Zr8V (space group I4/mmm, #139), +3% biaxial (001) strain at constant perpendicular cell length
functional: PBEsol+DMFT
largest lasting magnetic moment of any d shell in the paramagnetic regime: 1.902 Bohr magnetons
instantaneous d-shell moment (maximum over sites): 2.556 Bohr magnetons

Ni2AuIn4 (space group R-3m)
functional: PBEsol+DMFT
largest lasting magnetic moment of any d shell in the paramagnetic regime: 0.039 Bohr magnetons
instantaneous d-shell moment (maximum over sites): 0.949 Bohr magnetons
mass enhancement m*/m: 1.141

HfZrTi2As2 (space group Cmmm)
functional: PBEsol+DMFT
largest lasting magnetic moment of any d shell in the paramagnetic regime: 0.193 Bohr magnetons
instantaneous d-shell moment (maximum over sites): 1.638 Bohr magnetons
mass enhancement m*/m: 1.173

VPSe (space group Immm, #71), ε_biax = +0.75% in the (001) plane
functional: PBEsol+DMFT
largest lasting magnetic moment of any d shell in the paramagnetic regime: 0.428 Bohr magnetons
instantaneous d-shell moment (maximum over sites): 1.865 Bohr magnetons
mass enhancement m*/m: 1.398

ScRhAuSn (space group I-4m2, #119)
functional: PBEsol+DMFT
largest lasting magnetic moment of any d shell in the paramagnetic regime: 0.097 Bohr magnetons
instantaneous d-shell moment (maximum over sites): 1.137 Bohr magnetons
mass enhancement m*/m: 1.079

BaIrRhO6 (space group P-31m, #162)
functional: PBEsol+DMFT
largest lasting magnetic moment of any d shell in the paramagnetic regime: 0.223 Bohr magnetons
instantaneous d-shell moment (maximum over sites): 1.388 Bohr magnetons
mass enhancement m*/m: 1.070

Ca3NiMnO6 (space group R-3c, #167)
functional: PBEsol+DMFT
remark: not the ground state
largest lasting magnetic moment of any d shell in the paramagnetic regime: 2.929 Bohr magnetons
instantaneous d-shell moment (maximum over sites): 3.128 Bohr magnetons

MnFe (space group Pmma)
functional: PBEsol+DMFT
largest lasting magnetic moment of any d shell in the paramagnetic regime: 0.314 Bohr magnetons
instantaneous d-shell moment (maximum over sites): 2.053 Bohr magnetons
mass enhancement m*/m: 1.483

Co8Mn3AlGa4 (space group Pm-3m)
functional: PBEsol+DMFT
largest lasting magnetic moment of any d shell in the paramagnetic regime: 3.258 Bohr magnetons
instantaneous d-shell moment (maximum over sites): 3.476 Bohr magnetons

Hf4Ru3Co (space group Pmmm), -1% biaxial strain in the (001) plane
functional: PBEsol+DMFT
largest lasting magnetic moment of any d shell in the paramagnetic regime: 0.558 Bohr magnetons
instantaneous d-shell moment (maximum over sites): 1.505 Bohr magnetons
mass enhancement m*/m: 1.505

FeCoNi2 (space group I4/mmm, #139), ε_biax = -2.4% in the (001) plane
functional: PBEsol+DMFT
largest lasting magnetic moment of any d shell in the paramagnetic regime: 2.222 Bohr magnetons
instantaneous d-shell moment (maximum over sites): 2.571 Bohr magnetons

Mo2CrTiN4 (space group P-3m1, #164)
functional: PBEsol+DMFT
largest lasting magnetic moment of any d shell in the paramagnetic regime: 1.237 Bohr magnetons
instantaneous d-shell moment (maximum over sites): 2.216 Bohr magnetons
mass enhancement m*/m: 1.975